DFT results

Q: What does transition-state theory on optB88-vdW//r²SCAN+rVV10 give for the reaction C2H5S2* → C2H4 + HS* + S* at a full inhibitor layer of 1,2-ethanedithiol (bound by ethanedithiol → C2H5S2* + ½ H2; 3.4 per nm²) on bare TiN(100) slab (1.78 nm² cell) (remark: r2SCAN+rVV10 missed its lab check on layers' densities and losses; a structure isn't fully relaxed; other bonds change too; the products may lie far above their lowest places; the reference surface relaxed to a lower form; with estimated vibrations)?
A: The log10 of the backward rate constant (s⁻¹) at 250 °C is 1.7.

Q: What does transition-state theory on optB88-vdW//r²SCAN+rVV10 give for the reaction Ru(dmbd)(CO)3 → C9H9O3Ru* + H* (by C-H scission, on the surface's metal atoms; Ru(dmbd)(CO)3 = tricarbonyl(2,3-dimethylbutadiene)ruthenium) on Mo(110), with half a layer of O in threefold hollows (2×1) (1.12 nm² cell, gas at 10 Pa) (remark: r2SCAN+rVV10 missed its lab check on sticking probabilities)?
A: The log10 of the backward rate constant (s⁻¹) at 250 °C is 9.1 and the log10 of the reactive sticking coefficient at 250 °C is -5.2.

Q: What does transition-state theory on rev-vdW-DF2//r²SCAN+rVV10 give for the reaction HfCl4 → HfCl3* + Cl* at a full inhibitor layer of octylphosphonic acid (bound by OctPO3H2 → PC8H18O3* + ½ H2; 5.4 per nm²) on pristine W(110) (1.48 nm² cell, gas at 10 Pa) (remark: not checked against measurements; a higher saddle may lie on the way; from a constrained structure, not a true saddle; includes a rearrangement of the surface; other bonds change too; the inhibitors move aside, over an unknown barrier; with estimated vibrations)?
A: The log10 of the backward rate constant (s⁻¹) at 250 °C is -5.2.